Computed values

Crystal	Symmetry	System	Method	Remark	Result
scission by aqueous HF₂⁻ of the Sn–N bond in a SnF₃-NHSn(OH)₃ cluster modeling the oxidized surface of tin nitride	-	alternative path (not the lowest found) with the incoming ligand adding to the metal first, 3 extra explicit waters, 1 M etchant	PBE0-D3(BJ)/SMD//B3LYP-D4	this method missed its lab check; the metal has fewer neighbors than in many solids, so may react far more easily than its film; the metal may hold too few waters; ωB97M-V's barriers on metals are below measured ones; forms with a further bridge, which can be much lower, were left out	Gibbs free energy barrier at 25 °C (largest rise from the reactants or any preceding minimum) 128.1 kJ mol⁻¹
amorphous HfO₂ slab, bare before 10.0 HF per nm² were added	-	recoil ejection of HF from the surface, single 1.57 eV recoil event, entire HF fragment knocked perpendicularly away from the surface, initially held by 1 F–Hf bond with its F atom 1.84 Å lower than the highest atom, lateral cell area 1.19 nm², 0 K	r2SCAN molecular dynamics	may be off, as the trajectory didn't conserve energy well; a learned potential made the glass	sum of the sphere-projected local magnetic moments on the HF at 13.3 fs 0.00 Bohr magnetons; sum of the sphere-projected local magnetic moments on the HF at 28.3 fs 0.00 Bohr magnetons; sum of the sphere-projected local magnetic moments on the HF at 44.8 fs 0.00 Bohr magnetons; sum of the sphere-projected local magnetic moments on the HF at 65.8 fs 0.00 Bohr magnetons; sum of the sphere-projected local magnetic moments on the HF at 92.8 fs 0.00 Bohr magnetons; sum of the sphere-projected local magnetic moments on the HF at 125.8 fs 0.00 Bohr magnetons
clean W(110) surface	-	C atom (in C5H7CuO2; bonded to H and 2 C, and to 2 W of the surface) of the adsorbed product of the step Cu(acac)2 → Cu(acac)* + acac*, adsorbed at a surface density of 0.88 × 10¹⁴ per cm²	r2SCAN ΔSCF on r2SCAN+rVV10 geometries	not checked against measurements; the product may have lower forms	shift in C 1s core ionisation energy (binding energy plus adsorbate-free surface work function) relative to carbon attached to 4 H in CH₄ gas -1.53 eV; C 1s binding-energy shift excluding final-state relaxation, with the pre-adsorption surface work function added (reference: C bonded to 4 H in gas-phase CH₄) 2.72 eV; final-state (FS) term of the C 1s CLS (ref. C bound to 4 H in CH₄ gas, adsorbate-free surface WF added) -4.25 eV
In-Ga-Zn oxide (amorphous, 2:1:2 metal atomic ratio)	-	O atom (of those within 4 Å) whose 1s level changes most at an O vacancy (charge 0)	r2SCAN with a full core hole	such values missed their lab check; a learned potential made the glass; some sites may ionize in a larger cell; some sites include a lasting rearrangement of the glass	mean O K-edge absorption onset over 27 sites (cross-section threshold 0.25 Mb, 1 eV broadening, calibrated to the measured ZnO peak) 531.86 eV; O K-edge onset (σ = 0.25 Mb, 1 eV broadening, calibrated to expt. ZnO peak, min. of 27 sites) 531.05 eV; O K-edge onset (σ = 0.25 Mb, 1 eV broadening, calibrated to expt. ZnO peak, max. of 27 sites) 532.50 eV; variability (1 SD) of the O K-edge absorption threshold across 27 sites 0.44 eV; 5-site average of the K-shell photoabsorption threshold E_th of O in a coordination environment of 2 In, 1 Ga and 1 Zn (0.25 Mb crossing, 1 eV smearing, calibrated to the experimental ZnO peak position) 531.74 eV
amorphous InGaZnO₄ surface with 6.9 OH groups per square nanometer	-	reaction O-H* + SiH2I2 → O-SiH2I* + HI (first ligand exchange), simulation box cross-sectional area: 1.16 nm2	r2SCAN+rVV10	this method missed its lab check on barriers; a higher saddle may lie on the way; one patch of a glass that a learned potential made; the saddle covers only part of the step	activation energy from an intermediate 0.69 eV; E_TS relative to the separated reactants -0.51 eV; ΔE‡_rev (from an intermediate) 1.39 eV; overall ΔE‡ including the desorption step (greatest rise from any state to any that follows it) 1.17 eV
neutral complex [MoO(C₂H₃O₂)(OH)₂(H₂O)₂] in water	-	distorted octahedral, doublet, ligand bound by 1 carboxyl O; ligand, in any protonation state: acetate	ωB97M-V/SMD//B3LYP-D4 with no outer waters	-	HOMO energy -8.957 eV; energy of the lowest unoccupied molecular orbital (which may be diffuse) -0.017 eV; continuum solvation energy -157.1 kJ mol⁻¹; molecular dipole moment 13.79 D
Ir(acac)(CO)₂* → Ir(acac)(CO)* + CO* (acac = acetylacetonate) on Ir(111) with a preadsorbed NH layer of 3.7 per nm²	-	1.61 nm² cell, acac: acetylacetonate	harmonic transition-state theory on RPBE//rev-vdW-DF2	the layer has a lower arrangement that the search missed; the search may have missed a lower arrangement of the layer; may be too fast, as any rise to the separated fragments isn't counted	200 °C forward rate constant, log10(k/s⁻¹) 7.9; 300 °C forward rate constant, log10(k/s⁻¹) 8.8; 400 °C forward rate constant, log10(k/s⁻¹) 9.5; log10 of the reactive sticking coefficient at 300 °C, neglecting site blocking by the layer -7.0
TiO₂(110) (rutile, fluorinated, terminal F: 5.2 nm⁻², bridging F: 5.2 nm⁻²)	-	etch step *TiF + *O + HF(g) + H2O(g) → *TiF-F + *O-H + H2O(g) (HF splitting its H-F bond over TiF and O, with H2O as the proton's relay), periodic surface cell, 1.15 nm² in area	RPBE//r2SCAN+rVV10	not checked against measurements; an adsorbed atom ends beneath the surface; other bonds change too; sensitive to the slab's thickness; the surface is metastable, as it has a lower form	reaction energy from the separated reactants to the separated products, at the best site found 0.00 eV
a-In-Zn-O (cation ratio In:Zn = 1:2)	-	In atom (with a share of the trapped electrons; neighbours O at 2.14, 2.20, 2.22, 2.30 and 2.53 Å; nearest metal In at 2.93 Å; 2.17 Å from the defect) at an O vacancy holding one H (charge -1; as H on metal; the missing O was bonded to 2 In and 2 Zn; nearest metals In at 1.9 Å, Zn at 2.1 Å, Zn at 2.1 Å, In at 2.2 Å and Zn at 3.5 Å)	LAK ΔSCF on r2SCAN geometries	not checked against measurements; a learned potential made the glass; it may ionize in a larger cell; metals trap two of the electrons, and in HSE06 such forms are almost never as stable as charge +1; without the cell's charged background, about 0.2 eV higher per unit of positive charge	In 3d core-level shift (CLS) from the mean In binding energy in the pristine film -0.82 eV
SiH₃CH₃(a) → SiH₂CH₃(a) + H(a) on Si-terminated TaSi₂(101̄2) predosed to a coverage of 7.9 Br atoms/nm²	-	slab area 1.53 × 10⁻¹⁴ cm² per cell	rev-vdW-DF2	this method missed its lab check on clean surfaces' barriers; the surface itself rearranges; the layer rearranges into a higher form than its reference, and a lower one may exist; the layer has a lower arrangement that the search missed; may include a further rebuilding of the surface; only an estimate, as no saddle converged	activation energy of the reverse reaction from the separately adsorbed products 0.95 eV
Ru(101̄0) + 1.1 Cl/nm² (adsorbed on the bare surface)	-	reaction Cl(g) → Cl(surface), periodic surface cell, 0.92 nm² in area	r2SCAN+rVV10	this method missed its lab check; its electronic state is in doubt; r2SCAN+rVV10's magnetism here may be an artefact	cumulative average reaction energy up to this coverage, starting from zero -4.12 eV
3C-SiC	F4̄3m, no. 216	Nb substitutional on C (NbC), defect charge +1, Nb relaxes away from the ideal site	PBEsol (partly with r2SCAN force constants) + T-matrix	not checked against measurements; the defect's scattering is probably a little low; a charged defect's resonance can depend on the cell's size; from a small supercell, whose images affect the defect strongly	lowest resonance frequency in phonon scattering from the phase shifts, including broad resonances 3.8 THz
a shorted capacitor of wurtzite Ga0.67Sc0.33N (0001) between Ta(110) electrodes	-	8 cation planes thick, ordered alloy with zigzag chains of the rarer cation, bcc Ta strained to fit the film, single domain, at the interface that the polarization points away from	r2SCAN+rVV10	not checked against measurements; the electrode is strained by up to 6.4%; an interface reacted	areal density of contacts between scandium in the film and tantalum in the electrode 12.9 per nm²; length of the shortest contact between scandium in the film and tantalum in the electrode 2.89 angstrom; average Sc(film)–Ta(electrode) contact distance 3.19 angstrom
polar orthorhombic (Pca21) Hf0.5Zr0.5O2 with Er on 6.25% of the cation sites and compensating vacancies on 1.56% of the O sites	-	clamped to the polar phase's (111) plane at -2% biaxial strain, in its own lowest orientation, one quasi-random Hf15Zr15Er2O63 cell	r2SCAN+rVV10	not checked against measurements	short lattice constant of the pseudocubic cell 5.032 angstrom; pseudocubic lattice parameter b_pc, with a_pc ≤ b_pc ≤ c_pc 5.060 angstrom; max(a_pc, b_pc, c_pc) 5.210 angstrom
Ge–O bond cleavage of the Ge(GeH₃)₃–OGeH₃ cluster (native GeOx model) by HF₂⁻ in water	-	explicit solvation by 3 further H2O, 1 mol dm⁻³ etchant, by an associative mechanism	ωB97M-V/SMD//B3LYP-D4	this method missed its lab check; no saddle was found, so a constrained structure stands in for it	relative Gibbs energy of TS1 (Ge-F formation, 25 °C, separated reactants taken as zero) 54.0 kJ mol⁻¹
GaAs	F4̄3m, no. 216	interstitial Ni at the core of the pure-edge Lomer dislocation with Ga core atoms, Burgers vector 1/2⟨110⟩, line along ⟨110⟩, glide plane (001), core structure: 5/7 ring, one defect per 16.0 Å of line	r²SCAN	not checked against measurements; the crystal between the cell's cores is strongly sheared	Fermi level above the bulk VBM at which the defect in the bulk changes between charge states +1 and 0 0.17 eV
β-Ga₂O₃	C2/m, no. 12	Cl–N complex (ClO–NO), charge +1, spin 1/2, on the O site with 3 Ga at a mean 1.91 Å and the O site with 3 Ga at a mean 1.87 Å, about C1 symmetry, nucleus: Ga with 3 O at 1.83 to 1.86 Å and 1 N at 1.90 Å, 1.9 Å from the atom with the most spin	HSE	the isotropic part lacks core polarization	gallium-69 hyperfine parameter along the principal axis of weakest coupling -113 MHz; intermediate-magnitude principal value of the ⁶⁹Ga hyperfine tensor -120 MHz; largest-magnitude principal value of the ⁶⁹Ga hyperfine tensor -123 MHz
pristine AlN(101̄0)	-	F atom (bonded to C; F-C 1.34 Å; one of 6 alike) of intact adsorbed octafluorocyclobutane, adsorbed at a surface density of 1.08 × 10¹⁴ per cm²	r2SCAN ΔSCF on r2SCAN+rVV10 geometries	not checked against measurements; less sure, as electrons probably drifted into a level that the hole pulls down	F 1s BE shift (reference: F attached to C in C₄F₈ vapor) -0.47 eV; final-state contribution to the F 1s core-level shift relative to F bonded to C in gas-phase C₄F₈ -0.97 eV
antiparallel CdI₂-type ZnBr₂ bilayer, AbC AcB → AbC BaC interlayer sliding	-	sites labeled bottom to top, uppercase for anions and lowercase for cations	optB86b-vdW	not checked against measurements	a (constrained to the monolayer lattice constant a_ML) 3.734 angstrom; change in the electrostatic potential step (top vacuum minus bottom vacuum) -11.8 mV; switchable 2D polarisation (half the magnitude of the change in vertical dipole per unit area) 0.052 pC/m; C11 component of the monolayer's 2D stiffness tensor 40.6 N/m; C12 component of the monolayer's 2D stiffness tensor 15.4 N/m
rutile TiO₂ supercell (16 formula units) containing 1 interstitial H plus 1 Er substituting for Ti	-	lowest in energy of the arrangements tried, relaxed to σ_ij = 0, P1 space group, indexed on the ideal rutile cell with a ≤ b	GGA-PBEsol	not checked against measurements; the rutile cell can't hold a distortion that may lower it; the cell is polar, so this may be a frozen ferroelectric's response; undoped rutile TiO2 comes out much too soft; includes local shifts around the defects	polarization estimated from nominal ionic charges 9.4 μC/cm²
gas-phase abstraction Ti(N(CH3)2)2Cl2 + Cl → Ti(CH3NCH2)(N(CH3)2)Cl2 + HCl	-	-	collision theory for hard spheres 5 Å across	not checked against measurements; no saddle was found, and the real rate may be far lower	log10 of an upper limit on the rate constant (cm³ molecule⁻¹ s⁻¹) at 100 °C in the high-pressure limit -9.4; log10 of an upper limit on the rate constant (cm³ molecule⁻¹ s⁻¹) at 200 °C in the high-pressure limit -9.3; log10 of an upper limit on the rate constant (cm³ molecule⁻¹ s⁻¹) at 300 °C in the high-pressure limit -9.3; log10 of an upper limit on the rate constant (cm³ molecule⁻¹ s⁻¹) at 400 °C in the high-pressure limit -9.3
diamond cubic Si	Fd-3m	As on Si's site next to interstitial Cl, net spin 0 μB at charge +2 and 1 μB at charge +1	DD-r2SCAN	one charge is never the lowest (negative U); the pair isn't bound at some charges; such values missed their lab check	lattice relaxation energy in charge state +2, starting from the relaxed structure of charge state +1 0.26 eV; electron–phonon coupling strength (Huang–Rhys factor) in charge state +2, from the geometry of charge state +1 10; effective mode energy in charge state +2, one-dimensional +2/+1 configuration coordinate 26 meV; lattice relaxation energy in charge state +1, starting from the relaxed structure of charge state +2 0.17 eV; electron–phonon coupling strength (Huang–Rhys factor) in charge state +1, from the geometry of charge state +2 8.4; effective mode energy in charge state +1, one-dimensional +2/+1 configuration coordinate 20 meV
elementary step AlH₂(acac)(ads) → AlH(acac)(ads) + H(ads) on Pt(111)	-	acac: acetylacetonate	harmonic transition-state theory on rev-vdW-DF2	this method missed its lab check on barriers; the saddle is mainly another motion than the bond's breaking	200 °C forward rate constant, log10(k/s⁻¹) 11.9; 300 °C forward rate constant, log10(k/s⁻¹) 12.0; 400 °C forward rate constant, log10(k/s⁻¹) 12.0; common logarithm of the reaction probability per molecule striking the surface from the gas at 300 °C -4.0
surface decomposition of CH₂CHCHCH* to CHCHCHCH* + H* on the Al termination of Ni₂Al₃(101̄1)	-	-	optB88-vdW//rev-vdW-DF2	the same calculation in rev-vdW-DF2 missed its lab check	activation barrier relative to the adsorbed reactant 1.33 eV
clean rutile GeO₂(110) surface	-	etch step *Ge + *OH + HBr(g) → *Ge-Br + H2O(g) (HBr turning OH into H2O; once the site has reacted with 1 HBr), simulation box with 1.07 nm² in-plane area	r2SCAN+rVV10	sensitive to the slab's thickness	ZPE(TS) − ZPE(adsorbed reactant) -0.04 eV; zero-point energy correction to the TS energy with respect to the isolated reactants 0.01 eV; ΔZPE for reactant adsorption 0.05 eV; ZPVE term in ΔE_r (sep. reactants → sep. products) 0.03 eV
H-terminated Ge(111) with one H per top-layer Ge atom	-	reaction Ge-H* + SiH3(NiPr2) → Ge-SiH3* + HNiPr2 (ligand exchange on a hydrogen-ended surface), slab model with a 1.25 nm² lateral cell	r2SCAN+rVV10	not checked against measurements; a lower path may exist	energy barrier measured from the adsorbed state 0.67 eV; transition state energy with respect to the isolated reactants 0.25 eV; E_a,rev (from adsorbed products) 0.53 eV; E_a,overall incl. desorption (largest energy increase from any state to a later one) 0.67 eV
HfZrO₄	Pc, no. 7	C substitutional on O (CO), O site, CN = 2 Hf + 2 Zr, ⟨d⟩ = 2.19 Å, M = 1 μB (q = -1) and 0 μB (q = -2)	HISS	one charge is never the lowest (negative U); such values missed their lab check	lattice relaxation energy in charge state -1, starting from the relaxed structure of charge state -2 1.09 eV; electron–phonon coupling strength (Huang–Rhys factor) in charge state -1, from the geometry of charge state -2 29; effective mode energy in charge state -1, one-dimensional -1/-2 configuration coordinate 31 meV; lattice relaxation energy in charge state -2, starting from the relaxed structure of charge state -1 1.12 eV; electron–phonon coupling strength (Huang–Rhys factor) in charge state -2, from the geometry of charge state -1 29; effective mode energy in charge state -2, one-dimensional -1/-2 configuration coordinate 32 meV
Ta₂AlC	P6₃/mmc, no. 194	vacancy-mediated Ge diffusion, replacing aluminum, with an aluminum-site vacancy as its partner	optB86b-vdW on r2SCAN geometries	the same calculation in r2SCAN missed its lab check; diffusion in real samples may be far faster	equilibrium-vacancy diffusion activation energy with μ_Al set to bulk Al 3.40 eV
hydroxylated wurtzite ZnO(0001), with 5.6 bridging OH per nm²	-	reaction O-H* + SiH(NMe2)3 → O-SiH(NMe2)2* + HNMe2 (first ligand exchange), 1.08 nm² cell	rev-vdW-DF2//r2SCAN+rVV10	r2SCAN+rVV10 missed its lab check on barriers; a higher saddle may lie on the way; a more strongly bound state lies off this path; the polar slab has an unscreened field	E_a, largest rise from a local minimum to a saddle point 0.53 eV
a-Ga-Zn-O (cation ratio Ga:Zn = 1:1)	-	Zn atom (bonded to 4 O; 3.19 Å from the defect) at an O vacancy (charge +2; the missing O was bonded to 1 Ga and 2 Zn; nearest metals Ga at 2.3 Å, Zn at 2.4 Å, Zn at 2.9 Å, Ga at 2.9 Å and Ga at 3.1 Å)	r²SCAN	not checked against measurements; a learned potential made the glass; without the cell's charged background, about 0.2 eV higher per unit of positive charge; with the core hole its sign may differ	Zn 1s binding energy shift without final-state effects, relative to the Zn average in the defect-free film -0.02 eV; Zn 1s binding energy shift in the initial-state approximation, relative to the same atom without the defect -0.05 eV
rutile GeO2 (P42/mnm) with Sb on 4.17% of the Ge sites (1.5×10²¹ cm⁻³)	-	periodic array of neutral dopants, at the undoped r2SCAN lattice, no spin-orbit coupling	LAK on r2SCAN geometries	not checked against measurements	height of the Fermi level above the conduction band bottom in the undoped crystal with the same free-electron density and a uniform neutralising background 1.265 eV
NiAl	Pm-3m	adsorbed atomic F on the (110) surface, unreconstructed, with the step along [1-11], on the vicinal (5 4 -1) surface with terraces 10.5 Å wide, one F per 9.9 Å of step	GGA-PBEsol	the same calculation in r2SCAN+rVV10 missed its lab check	E_terrace − E_step (total energies at the most stable site of each kind, positive if the step is preferred) 0.57 eV; change in step formation energy per unit length when F moves from a terrace site to a step site -58 meV/Å; log₁₀ of the step/terrace Boltzmann population ratio per site at 25 °C (lowest-energy site of each, dilute limit) 9.7; log₁₀ of the step/terrace Boltzmann population ratio per site at 200 °C (lowest-energy site of each, dilute limit) 6.1; log₁₀ of the step/terrace Boltzmann population ratio per site at 400 °C (lowest-energy site of each, dilute limit) 4.3